Calculated properties

According to PET-OMat-S (machine-learned potential), orthorhombic TaV4Mo in Cmmm, #65 has a volume of 15 A^3/atom.
According to GGA-PBEsol, rhombohedral NiCu3Al3 in R3m, #160 has an enthalpy of formation of -0.2 eV per atom.
At the HSE level, TaNbWMo in F-43m (+2.25% uniaxial strain along [001], other dimensions held) shows a density of states within about 0.2 eV of the Fermi energy of 0.611 states/eV per atom, an average Fermi velocity of 7.654 10⁵ m/s, a strain energy of 8.421 meV atom⁻¹ and a σ_uniaxial (tensile > 0) of 7.209 GPa.
At the LDA level, tetragonal Cr5B3 in I4/mcm, #140 ((001) biaxial strain, ε = -1.5%) shows a density of states within about 0.4 eV of the Fermi energy of 0.805 states/eV per atom.
According to M11-L, hcp Cu in P63/mmc (+4.5% biaxial strain in the (0001) plane) has a density of states within about 0.2 eV of the Fermi energy of 0.275 states/eV per atom and an average Fermi velocity of 11.73 10⁵ m/s.
According to BEEF-vdW, CaRuCoO6 in P-31m has a magnetization M of 0.2 μ_B/atom.
At the GGA-PBEsol level, tetragonal Au2CuSb in P4/mmm, #123 shows a lowest zone-center optical phonon frequency (negative if imaginary) of -33.80 cm^-1.
At the r²SCAN level, Zr2NiRu in Pmc21 shows a mass density of 8.228 g/cc, an average nearest-neighbor distance of 2.593 Å, a cell length a of 4.347 Å, a unit-cell parameter b of 5.151 Å, a cell parameter along the c axis of 6.169 Å and a mean Ru-site bond distance (CN = 9) of 2.765 Å.